Q: What does r2SCAN+SOC give for ZrPt2Ag (#123)?
A: The density of states within about 0.2 eV of the Fermi level is 0.271 states/eV per atom and the mean Fermi velocity is 6.809 10⁵ m/s.

Task: estimate the GGA-PBEsol result for Co4ZrTaSi4 (Cmmm) (+1.6% biaxial strain in the (001) plane).
Answer: density of states within about 0.2 eV of the Fermi level 0.475 states/eV per atom, energy relative to the unstrained cell 9.066 meV/atom and mean in-plane stress, positive in tension 6.960 GPa

Task: estimate the r²SCAN result for WAl2Cu (#123) (lattice parameters set to WPt2Cu values).
Answer: density of states within about 0.2 eV of the Fermi level 0.504 states/eV per atom

Q: What does vdW-DF3-opt1 give for GeSc2Te4 (#160)?
A: The density of states within about 0.2 eV of the Fermi level is 0.220 states/eV per atom.

Task: estimate the OFR2 result for Hf2Nb2N3 (#44).
Answer: density of states within about 0.2 eV of the Fermi level 0.411 states/eV per atom

Q: What does r²SCAN give for TaPdIn (#63)?
A: The density of states within about 0.2 eV of the Fermi level is 0.377 states/eV per atom, the Drude plasma energy (mean over directions) is 3.552 eV and the resistivity times mean free path, ρλ (mean over directions) is 19.68 10⁻¹⁶ Ω m².

Task: estimate the BEEF-vdW result for Sc3CoIn2 (#123) (+2.4% (110) biaxial strain, out-of-plane dimension fixed).
Answer: density of states within about 0.2 eV of the Fermi level 0.538 states/eV per atom, spin polarisation near the Fermi level -7.21 %, largest spin moment on one atom 1.133 μB and mean in-plane stress, positive in tension 3.659 GPa

Task: estimate the rev-vdW-DF2 result for HgSn2Se2Te (#156) (lattice parameters set to PbSn2Se2Te values).
Answer: density of states within about 0.2 eV of the Fermi level 0.170 states/eV per atom

Q: What does optB88-vdW give for HfV2N (#129)?
A: The density of states within about 0.2 eV of the Fermi level is 0.882 states/eV per atom.

Q: What does DFT-LDA give for Cu2HgGeSe2Te2 (#42) (biaxial ε∥ = +1.6%, (010) plane)?
A: The density of states within about 0.2 eV of the Fermi level is 0.128 states/eV per atom, the energy relative to the unstrained cell is 4.279 meV/atom and the mean in-plane stress, positive in tension is 1.670 GPa.

Q: What does GGA-PBEsol give for ZrSi2-type HfSi2 (+1.5% (010) biaxial strain, out-of-plane dimension fixed)?
A: The density of states within about 0.2 eV of the Fermi level is 0.255 states/eV per atom, the energy relative to the unstrained cell is 8.089 meV/atom and the mean in-plane stress, positive in tension is 5.235 GPa.

Task: estimate the r²SCAN result for V4Ni (#12) (biaxial ε∥ = +3%, (001) plane).
Answer: density of states within about 0.2 eV of the Fermi level 0.977 states/eV per atom, energy relative to the unstrained cell 20.51 meV/atom and mean in-plane stress, positive in tension 8.823 GPa

Task: estimate the HSEsol result for TiVGe2Si2 (#5) (lattice parameters set to TiNbGe2Si2 values).
Answer: density of states within about 0.2 eV of the Fermi level 0.271 states/eV per atom

Task: estimate the r2SCAN+SOC result for TaMoCuPt (Pmmm) (on the lattice of TaMoIrPt).
Answer: density of states within about 0.2 eV of the Fermi level 0.771 states/eV per atom and mean Fermi velocity 4.072 10⁵ m/s

Q: What does GGA-PBEsol give for ScZrNi4Ga2 (P-6m2) (on the lattice of LaZrNi4Ga2)?
A: The density of states within about 0.2 eV of the Fermi level is 0.707 states/eV per atom.

Task: estimate the GGA-PBEsol result for SrAlO3 (#221).
Answer: density of states within about 0.2 eV of the Fermi level 0.774 states/eV per atom